DFT results

Within transition-state theory on rev-vdW-DF2//r²SCAN+rVV10, the reaction O-H* + Ru(EtCp)(NC4H4) → O-Ru(EtCp)* + pyrrole (Ru(EtCp)(NC4H4) = (ethylcyclopentadienyl)(pyrrolyl)ruthenium) on amorphous TiO2 with 4.1 OH per nm² (1.46 nm² cell, gas at 10 Pa) (remark: this method missed its lab check on sticking probabilities; one patch of a glass that a learned potential made; with estimated vibrations) is found to have an activation energy for reaction out of the adsorbed state from the Arrhenius equation at 250 °C of 0.94 eV, a log10 of the rate constant from the adsorbed state in s⁻¹ at 250 °C of 4.2, a log10 k_r (reverse reaction, k_r in s⁻¹) at 250 °C of 7.3 and a log10 of the reaction probability at 250 °C of -1.2. The reaction O-H* + HfCl4 → O-HfCl3* + HCl at a full inhibitor layer of 3-hexyne (bound by hexyne + H* → C6H11*; 2.8 per nm²), less one molecule per cell, on Cu2O(100) with 5.6 bridging OH/nm² (model of native copper oxide) (1.43 nm² of surface per supercell) was studied in optB88-vdW//r²SCAN+rVV10 (remark: not checked against measurements; an unconfirmed saddle; other bonds change too), where its energy of the transition state with respect to the separated reactants equals -1.04 eV, its activation barrier from the adsorbed state equals 0.17 eV and its transition-state destabilization by the inhibitor (positive if raised), inhibited minus uninhibited surface at their respective best sites equals -0.36 eV. Within GGA-PBEsol, SrTiO3 (perovskite, 4 f.u. cell, 1 Hf in place of Ti) (P2 phase, (001) film, biaxial strain of +3%, a ≤ b in pseudocubic notation) (remark: the same calculation in r2SCAN+rVV10 missed its lab check; for one orientation of the dopants; the cell is polar, so this may be a frozen ferroelectric's response; its symmetry isn't settled; r2SCAN+rVV10 missed a lab check of how strain shifts anatase's soft mode; omits the quantum motion that keeps real SrTiO3 non-polar) is found to have a soft-mode frequency ω_s in the a direction of 70 cm^-1, a soft-mode wavenumber along b of 70 cm^-1, a frequency of the soft mode polarized along c of 14 cm^-1, a soft-mode fraction of the ionic dielectric constant along a of 0.22, a ratio of the soft-mode dielectric strength to the ionic permittivity along b of 0.22 and a relative contribution of the soft mode to the lattice dielectric constant along c of 0.78. a neutral Ti atom interacting with a neutral Te atom in vacuum (lowest-lying state found, central collision (b = 0), energy in the centre-of-mass frame) was studied in scalar-relativistic CCSD(T) (remark: not checked against measurements), where its minimum approach distance at an energy of 1 eV equals 1.917 Å, its minimum approach distance at an energy of 3 eV equals 1.839 Å, its minimum approach distance at an energy of 10 eV equals 1.669 Å, its minimum approach distance at an energy of 100 eV equals 1.141 Å, its minimum approach distance at an energy of 300 eV equals 0.863 Å and its minimum approach distance at an energy of 1000 eV equals 0.611 Å. Dimethylbis(methylcyclopentadienyl)hafnium adsorbed on a full inhibitor layer of (dimethylamino)trimethylsilane (bound by SiMe3(NMe2) + H* → SiC3H9* + C2H7N; 2.5 per nm²) on a-HfO2 (6.7 OH/nm²) (1.19 nm² of surface per supercell) was studied in rev-vdW-DF2//r²SCAN+rVV10 (remark: not checked against measurements; one patch of a glass that a learned potential made), where its adsorption energy of the intact molecule, negative when bound equals -0.66 eV. A surface O atom (bonded to H and 2 Al; donating an H bond to O; 2.5 Å below the adsorbate-free surface's top heavy atom) beside intact adsorbed WF6 on amorphous Al2O3 with 7.2 OH per nm² (coverage 0.90 per nm²) was studied in HSE06 ΔSCF on r²SCAN+rVV10 geometries (remark: its lab check passed, but had no case like this; one small patch, and a learned potential made the glass; the surface is metastable, as it has a lower form; a bond of the surface opens), where its O 1s core ionization energy (relative to the vacuum level of the surface with no adsorbate, calibrated using one experimental peak) equals 537.99 eV and its O 1s core-level shift with respect to the substrate line equals 2.00 eV. Within harmonic transition-state theory on rev-vdW-DF2, dissociation of adsorbed MoOCl into MoCl* and O* on Si-terminated Mo5Si3(110) (remark: this method missed its lab check on barriers; the saddle has no imaginary mode on a rigid slab) is found to have a log10 of the rate constant of the forward reaction in s⁻¹ at 200 °C of 11.0, a log10 of the rate constant of the forward reaction in s⁻¹ at 300 °C of 11.5, a log10 of the rate constant of the forward reaction in s⁻¹ at 400 °C of 11.7 and a lg(k_rev/s⁻¹) at 300 °C, site-normalised, unit coverages of 8.6. SiC in P6_3mc, hexagonal (polytype 4H, tensile axis [2-1-13], other σ_ij = 0) was studied in r2SCAN meta-GGA, where its Cauchy stress at 1% tensile strain equals 5.13 GPa, its Cauchy stress at 2.5% tensile strain equals 12.4 GPa, its Cauchy stress at 5% tensile strain equals 23.4 GPa, its Cauchy stress at 7.5% tensile strain equals 32.8 GPa, its Cauchy stress at 10% tensile strain equals 40.4 GPa and its Cauchy stress at 12.5% tensile strain equals 46.2 GPa. the reaction CH2CHCH* + O* → CH2CHC* + OH* on the Ru(0001) surface was studied in harmonic transition-state theory on optB88-vdW//rev-vdW-DF2 (remark: the same calculation in rev-vdW-DF2 missed its lab check on barriers), where its log10 k_fwd (s⁻¹ per site, unit coverages) at 200 °C equals -1.2, its log10 k_fwd (s⁻¹ per site, unit coverages) at 300 °C equals 1.4, its log10 k_fwd (s⁻¹ per site, unit coverages) at 400 °C equals 3.2 and its lg(k_rev/s⁻¹) at 300 °C, site-normalised, unit coverages equals 4.3. Within LAK, the H-on-O substitution in a metal-insulator-metal stack (monoclinic HfO2(010), W(110) electrodes, 5.6 added O/nm²) (1.8 Å from the terminating plane of the electrode at interface 1, local bonding 2 Hf + 2 W, density per area 9.4×10¹³ cm⁻²) (remark: one site in one model; includes a wider rearrangement of the stack; not checked against measurements) is found to have a formation energy at the Fermi energy of the electrode, using H2 and O2 molecules as chemical potential references of 4.03 eV. Within CCSD(T)//ωB97X-D3(BJ), the SbOF + F⁻ channel of DEA to gaseous SbOF2 (remark: not checked against measurements) is found to have a 0 K thermochemical threshold energy of -0.44 eV. Within ωB97M-V//PBE0-D3(BJ), the gas-phase reaction Al(tBu)3 → Al(tBu)2 + tBu (remark: not checked against measurements) is found to have a ΔH_diss(298 K) of the bond of 286.2 kJ mol⁻¹, a ΔG_r at 298 K and 1 bar of 221 kJ mol⁻¹, a ΔG_r at 500 K and 1 bar of 176 kJ mol⁻¹ and a ΔG_r at 700 K and 1 bar of 133 kJ mol⁻¹. Within r²SCAN + spin-orbit coupling, LaRu2As2 in I4/mmm, tetragonal (structure optimized with r2SCAN) is found to have an a-axis ρ₀λ figure of merit in the constant-mean-free-path approximation of 21.9 ×10⁻¹⁶ Ω m², a (ρ₀λ)_c, constant mean free path of 9.25 ×10⁻¹⁶ Ω m² and a resistivity scaling figure of merit ρλ (constant-λ approximation, from orientation-averaged σ) of 15.0 ×10⁻¹⁶ Ω m². Within r²SCAN (VASP), Ti on In's site at the intrinsic stacking fault on (111) in InP in F-43m (charge +1) is found to have a Bader charge of Ti at the site nearest the fault plane of 1.6 e, a closest titanium–phosphorus contact at the position nearest the plane of the fault of 2.412 Å, a distance of the Ti atom from its nominal position when occupying the site nearest the fault plane of 0.01 Å, a Bader charge on Ti in the bulk-like region far from the fault of 1.6 e, a minimum Ti–P distance far from the fault plane of 2.418 Å and a distance of the Ti atom from its ideal site in the bulk-like region far from the fault of 0.00 Å. Within PBE0-D3(BJ)//ωB97X-D3(BJ), the gas-phase reaction HN(CH3)2 + cyclo[NHSiH2NHSiH2] → CH3N(CH3)SiH2NHSiH2NH2 (second reactant: a molecular model of a silazane ring of two Si; surface modeled: silicon nitride) (remark: not checked against measurements; a structure keeps a stray imaginary mode) is found to have an enthalpy change from reactants to products at 298 K of -94.8 kJ mol⁻¹. Within scalar-relativistic r²SCAN, a neutral Br atom interacting with a neutral Ba atom in vacuum (lowest electronic state identified) is found to have an energy difference ΔE between the second-lowest and lowest electronic configurations found at a separation of 0.35 Å of 0.96 eV, an energy difference ΔE between the second-lowest and lowest electronic configurations found at a separation of 0.45 Å of 0.76 eV, an energy difference ΔE between the second-lowest and lowest electronic configurations found at a separation of 0.5 Å of 0.68 eV, an energy difference ΔE between the second-lowest and lowest electronic configurations found at a separation of 0.6 Å of 0.57 eV, an energy difference ΔE between the second-lowest and lowest electronic configurations found at a separation of 0.7 Å of 0.28 eV and an energy difference ΔE between the second-lowest and lowest electronic configurations found at a separation of 0.9 Å of 0.81 eV. Within r2SCAN meta-GGA, C in Fd-3m, cubic (relaxed [100] tensile loading at a fixed hydrostatic pressure of 4 GPa, with the pressurized crystal as the stress and strain reference) is found to have an interatomic distance for the most elongated C–C neighbor pair under 12.5% tensile strain of 1.598 Å, an interatomic distance for the most elongated C–C neighbor pair under 15% tensile strain of 1.613 Å, an interatomic distance for the most elongated C–C neighbor pair under 17.5% tensile strain of 1.628 Å, an interatomic distance for the most elongated C–C neighbor pair under 20% tensile strain of 1.645 Å, an interatomic distance for the most elongated C–C neighbor pair under 22.5% tensile strain of 1.662 Å and an interatomic distance for the most elongated C–C neighbor pair under 25% tensile strain of 1.679 Å. Within r2SCAN meta-GGA, V_Ni in Ni2Si in Pnma, orthorhombic (remark: not checked against measurements) is found to have a migration volume along a of 5.4 Å³, a ν_0 (Vineyard), a-axis hop of 0.98 THz and a magnitude of the imaginary frequency at the saddle point for migration along a of 3.6 THz. Within RPBE, diffusion of the Ti self-interstitial along the coincidence interface of C54 TiSi2(001) with bcc Ta(110) (matched at 6:15 surface cells, rotated by 10.7°, Ta strained by 1.6% and 0.2%, with a the shortest axis and c the longest) (remark: the same calculation in r2SCAN missed its lab check; an idealized interface) is found to have a segregation energy referenced to the identical defect in bulk TiSi2 (negative values favor segregation) of -3.03 eV. ZrO2:Sr (Pca2₁, 6.25% cation-site substitution, 3.12% of O sites vacant for charge balance) (stress-free, one Zr30Sr2O62 SQS, monodomain, 1 = long axis, 3 = polarization direction with fluorite as the nonpolar reference) was studied in r²SCAN+rVV10 (remark: not checked against measurements), where its elastic stiffness constant C11 equals 339 GPa, its elastic stiffness constant C22 equals 334 GPa, its elastic stiffness constant C33 equals 340 GPa, its elastic stiffness constant C23 equals 111 GPa, its elastic stiffness constant C13 equals 107 GPa and its elastic stiffness constant C12 equals 133 GPa. Within r²SCAN+rVV10, a threefold-coordinated Si atom (O_3≡Si•) near the interface of SiO2 on Si(001) (model 3) (3.6 Å into the amorphous SiO2 from interface 2, total charge 0, reaction: Si• + H2 → Si-H + H) (remark: one path at one site in one model; the same calculation in HSE06 missed its lab check) is found to have a formation energy of the initial state from the neutral dangling bond and gas-phase H2 of -0.10 eV, an E_TS − E(DB⁰) − E(H2, gas) of 0.37 eV, an energy of the reaction-path end point relative to the neutral dangling bond and H2 at infinite separation of 0.29 eV and a reaction energy referenced to isolated reactants, with the products fully separated of 0.42 eV. gaseous SbH2(OiPr) (name: dihydrido(isopropoxo)antimony) was studied in PBE0-D3(BJ)//ωB97X-D3(BJ) (remark: not checked against measurements; the ion is at best metastable), where its AIE equals 8.62 eV. Within rev-vdW-DF2, the reaction NH3* + Cl* → NH2* + HCl* on the Cu(111) surface is found to have a stretched N-H bond length in the TS geometry (bond breaking) of 2.57 Å, a hydrogen-chlorine distance in the activated complex (bond being formed) of 1.31 Å, a ν‡ (magnitude of the imaginary frequency, fixed slab) of 108 cm^-1, a net Bader charge of the adsorbate at the transition state of -0.46 e and a ZPE correction to E_a,fwd of -0.16 eV. Within r²SCAN+rVV10, the reaction O-SiH3* + O3 → O-SiH2(OOOH)* (oxidant's insertion; following O-H* + SiH3(NiPr2) → O-SiH3* + HNiPr2; the grafted Si is bonded to one O of the surface) on SiO2(101) surface (α-cristobalite) bearing 4.9 OH/nm² as single silanols (slab model with a 1.63 nm² lateral cell) is found to have a d(Si–O) at the TS (bond formed) of 3.88 Å, a d(H–O) at the TS (bond formed) of 1.35 Å, a transition-state interatomic distance of the Si–H bond broken in the reaction of 1.65 Å and a lower bound on the size of the imaginary frequency along the reaction coordinate at the TS of 845 cm^-1.